When chalcopyrite MgSnAs2 (space group I-42d) is calculated with HISS, the theoretical band gap by HISS is 1.65 eV and the theoretical excess of the least direct gap over the band gap by HISS is 0.00 eV. We ran HISS on Na₂ZnGeO₄ (space group Pc, monoclinic) and found that its theoretical band gap by HISS is 5.54 eV and its theoretical excess of the least direct gap over the band gap by HISS is 0.02 eV. When Mg2ZnAs2 (space group P3m1) is calculated with HISS, the theoretical band gap by HISS is 1.42 eV and the theoretical excess of the least direct gap over the band gap by HISS is 0.35 eV. We ran HISS on the strontium zinc arsenide SrZn₂As₂ (space group P3̄m1, trigonal) and found that its theoretical band gap by HISS is 1.44 eV and its theoretical excess of the least direct gap over the band gap by HISS is 0.00 eV. When Cd₄Te₃S (space group R3m, rhombohedral) is calculated with HISS, the theoretical band gap by HISS is 1.37 eV and the theoretical excess of the least direct gap over the band gap by HISS is 0.00 eV. When Ba₂Zn₃As₂O₂ (space group I4/mmm, tetragonal) is calculated with HISS, the theoretical band gap by HISS is 1.30 eV and the theoretical excess of the least direct gap over the band gap by HISS is 0.08 eV.